Relaxed structures from a DFT study of the reaction Si3H8* + Cl* → SiH3SiH2SiH2* + HCl* on Si-terminated TaSi2(10-12) precovered with 7.9 Cl per nm²

They can include metastable forms and reference structures, such as a clean host or a free molecule. Learned potentials proposed many of the starting structures, and made any amorphous part.

A slab (Cl12Si60Ta27), relaxed in rev-vdW-DF2 with the first 45 atoms held:
99
Lattice="14.3049 0 0 -4.6427 10.6756 0 0 0 27.5" pbc="T T F"
Si 10.787 1.638 6
Si 6.519 2.264 6.038
Si -0.298 5.197 6
Si 9.74 5.822 6.038
Si 2.923 8.755 6
Si -1.344 9.381 6.038
Si 13.721 0.529 6.488
Si 2.636 4.087 6.488
Si 5.857 7.646 6.488
Ta 8.317 0.564 6.88
Si 4.068 1.101 6.86
Ta 11.538 4.123 6.88
Si 7.289 4.66 6.86
Ta 0.454 7.681 6.88
Si 10.509 8.218 6.86
Ta 0.257 3.004 7.31
Ta 3.478 6.563 7.31
Ta 6.698 10.121 7.31
Ta 1.67 0.107 7.74
Ta 4.891 3.665 7.74
Ta 8.112 7.224 7.74
Si 9.069 3.049 7.759
Si -2.015 6.607 7.759
Si 1.205 10.166 7.759
Si 12.182 1.921 8.132
Si 1.098 5.48 8.132
Si 4.319 9.038 8.132
Si 6.761 2.045 8.581
Si 2.493 2.671 8.62
Si 9.981 5.604 8.581
Si 5.714 6.229 8.62
Si -1.103 9.162 8.581
Si 8.935 9.788 8.62
Si 9.695 0.936 9.069
Si -1.389 4.494 9.069
Si 1.831 8.053 9.069
Si 0.042 1.508 9.442
Si 3.263 5.067 9.442
Si 6.483 8.625 9.442
Ta 4.291 0.971 9.461
Ta 7.512 4.53 9.461
Ta 10.733 8.088 9.461
Ta 10.536 3.411 9.891
Ta -0.548 6.97 9.891
Ta 2.672 10.528 9.891
Ta 11.932 0.496 10.28
Si 5.055 3.458 10.315
Ta 0.862 4.06 10.342
Si 8.294 6.999 10.299
Ta 4.086 7.629 10.274
Si -2.811 10.528 10.335
Si 8.131 2.317 10.682
Si 11.368 5.905 10.745
Si 0.319 9.445 10.661
Si 1.71 6.658 11.136
Si 9.17 9.604 11.094
Si 4.945 10.191 11.141
Si 2.674 2.429 11.237
Si 12.805 3.085 11.199
Si 5.898 6.031 11.282
Si 5.643 1.364 11.765
Si 8.872 4.903 11.777
Si -2.207 8.431 11.776
Ta 0.271 1.32 12.044
Ta 3.519 4.996 11.958
Ta 6.773 8.53 11.974
Si 10.233 1.911 12.064
Si -0.84 5.456 12.114
Si 2.568 9.019 12.118
Ta 3.332 0.211 12.382
Ta 6.535 3.775 12.409
Ta 9.691 7.412 12.406
Ta 7.921 0.847 12.822
Ta 11.127 4.354 12.824
Ta 0.114 7.966 12.754
Si 1.235 4.483 12.94
Si 4.331 7.427 12.907
Si 12.264 1.669 13.09
Si 4.199 2.868 13.218
Si 7.374 6.318 13.27
Si -3.533 9.747 13.422
Si 5.065 9.801 13.521
Si 0.995 10.214 13.488
Si 8.345 9.866 13.595
Si 8.788 3.184 13.681
Si 2.122 6.636 13.858
Cl 0.716 2.759 14.186
Si -1.25 6.524 14.305
Cl 10.633 6.301 14.483
Cl 3.439 1.433 14.706
Cl 5.658 3.726 14.828
Cl 11.932 2.947 14.886
Cl 6.733 0.491 15.123
Cl 7.135 6.543 15.34
Cl -2.916 9.459 15.447
Cl 8.018 10.097 15.678
Cl 8.826 3.511 15.761
Cl 2.655 6.249 15.858
Cl -0.871 5.575 16.106
